Computed values

## tBuOH adsorbed on bare CoSi2(111), ending in a Si-Co-Si trilayer, coverage 0.91 per nm², intact
rev-vdW-DF2 results
shortest bond from adsorbate O to surface Si: 1.93 Å

## H2O2 on clean Si(100)-p(2×2) with buckled dimers, coverage 0.85 per nm², intact
r²SCAN+rVV10 results
remark: at best metastable, as a reacted form is lower in r2SCAN+rVV10
shortest bond from adsorbate O to surface Si: 1.92 Å
largest change in O-H bond length on adsorption: 0.034 Å
largest change in O-O bond length on adsorption: 0.013 Å

## single-atom O adsorbate on the Si termination of tetragonal MoSi2(112)
rev-vdW-DF2 results
shortest bond from adsorbate O to surface Si: 1.73 Å
shortest bond from adsorbate O to surface Mo: 2.28 Å

## SiCl3OC(CH3)(CHC(CH3)(O))* on mixed Co/Si-terminated CoSi(100)
rev-vdW-DF2 results
remark: a lower, chelated state may have been missed
shortest bond from adsorbate O to surface Si: 1.81 Å
shortest bond from adsorbate C to surface Co: 2.02 Å
shortest bond from adsorbate Cl to surface Co: 2.42 Å
longest C-C bond length within the adsorbate: 1.51 Å
longest C-O bond length within the adsorbate: 1.43 Å
O-Si bond length within the adsorbate: 1.60 Å